{"formula": "Si", "case": "substitutional scandium (Sc_Si), charge -1, defect conc. 1E20 cm-3, w/o free-carrier scattering", "xc": "r2SCAN + T-matrix and Boltzmann transport", "remark": "this method missed its lab check on dopants that give free carriers; its structure depends on the supercell's size", "lattice thermal conductivity κL at 200 K [W/(m K)]": 90.7, "lattice thermal conductivity κL at 400 K [W/(m K)]": 52.2, "lattice thermal conductivity κL at 600 K [W/(m K)]": 37.8}
{"formula": "AlN", "case": "Al vacancy, -3 charge state, 1 × 10²⁰ defects per cm³, excluding scattering by free carriers, isotropic average", "xc": "r2SCAN + T-matrix and Boltzmann transport", "remark": "this method missed its lab check on dopants that give free carriers; the defect's scattering is probably a little low; a lower structure may have been missed; this charge state may not be the stable one", "lattice thermal conductivity κL at 200 K [W/(m K)]": 202, "lattice thermal conductivity κL at 400 K [W/(m K)]": 110, "lattice thermal conductivity κL at 600 K [W/(m K)]": 78.9}
{"formula": "zinc-blende SiC", "case": "substitutional hafnium impurity at the silicon site (Hf_Si), neutral, defect concentration 1 × 10²⁰ cm⁻³", "xc": "HSE06 (partly with r2SCAN force constants) + T-matrix and Boltzmann transport", "remark": "the same calculation in r2SCAN missed its lab check; from a small supercell, whose images affect the defect strongly", "lattice thermal conductivity κL at 200 K [W/(m K)]": 204, "lattice thermal conductivity κL at 400 K [W/(m K)]": 147, "lattice thermal conductivity κL at 600 K [W/(m K)]": 113}
{"formula": "zinc-blende BN", "case": "magnesium interstitial defect (Mg_i), charge +2, defect conc. 1E20 cm-3, w/o free-carrier scattering", "xc": "HSE06 (partly with r2SCAN force constants) + T-matrix and Boltzmann transport", "remark": "the same calculation in r2SCAN missed its lab check on dopants that give free carriers; the defect's scattering is probably a little low; from a small supercell, whose images affect the defect strongly", "lattice thermal conductivity κL at 200 K [W/(m K)]": 608, "lattice thermal conductivity κL at 400 K [W/(m K)]": 263, "lattice thermal conductivity κL at 600 K [W/(m K)]": 220}
{"formula": "MgO", "case": "substitutional germanium impurity at the magnesium site (Ge_Mg), neutral, defect concentration 1 × 10²⁰ cm⁻³", "xc": "HSE06 (partly with r2SCAN force constants) + T-matrix and Boltzmann transport", "remark": "the same calculation in r2SCAN missed its lab check", "lattice thermal conductivity κL at 200 K [W/(m K)]": 61.2, "lattice thermal conductivity κL at 400 K [W/(m K)]": 32.1, "lattice thermal conductivity κL at 600 K [W/(m K)]": 21.2}
{"formula": "alpha-Al2O3", "case": "substitutional cadmium impurity at the aluminum site (Cd_Al), -1 charge state, 1 × 10²⁰ defects per cm³, excluding scattering by free carriers, isotropic average", "xc": "HSE06 (partly with r2SCAN force constants) + T-matrix and Boltzmann transport", "remark": "the same calculation in r2SCAN missed its lab check on dopants that give free carriers; the defect's scattering is probably a little low; may not be converged in the phonon mesh", "lattice thermal conductivity κL at 200 K [W/(m K)]": 42.5, "lattice thermal conductivity κL at 400 K [W/(m K)]": 20.1, "lattice thermal conductivity κL at 600 K [W/(m K)]": 13.8}
{"formula": "InAs", "case": "substitutional boron impurity at the indium site (B_In), neutral, defect concentration 1 × 10²⁰ cm⁻³", "xc": "r2SCAN + T-matrix and Boltzmann transport", "remark": "this method missed its lab check; the host's gap nearly or wholly closes in this functional", "lattice thermal conductivity κL at 200 K [W/(m K)]": 21.2, "lattice thermal conductivity κL at 400 K [W/(m K)]": 11.6, "lattice thermal conductivity κL at 600 K [W/(m K)]": 7.77}
{"formula": "cubic BAs", "sg": "F-43m", "case": "Ga on B's site, neutral, 1e20 defects/cm³", "xc": "PBEsol (partly with r2SCAN force constants) + T-matrix and Boltzmann transport", "remark": "the same calculation in r2SCAN missed its lab check", "lattice thermal conductivity κL at 200 K [W/(m K)]": 236, "lattice thermal conductivity κL at 400 K [W/(m K)]": 147, "lattice thermal conductivity κL at 600 K [W/(m K)]": 112}